{"formula": "WSeTe", "sg": "R3m", "xc": "rev-vdW-DF2", "mean atomic volume [A^3/atom]": 23.6}
{"formula": "cubic pyrochlore Ta2Pb2O7", "xc": "AM05", "me* [m_0]": 0.99}
{"formula": "CuLi4AsF3", "sg": "P6/mmm", "case": "sheared by +2.4% between the [0001] and [11-20] axes", "xc": "PET-MAD-S 1.6 (machine-learned potential)", "E_strain [meV/atom]": 0.180, "shearing stress [GPa]": 0.191}
{"formula": "Mn4N", "sg": "Pm-3m", "xc": "r²SCAN", "remark": "doubtful: it includes the strain energy of another functional's geometry", "formation enthalpy [eV per atom]": 0.04, "lab value": "formation enthalpy -30.3 kcal/mol (ε, 298.15 K, combustion calorimetry)"}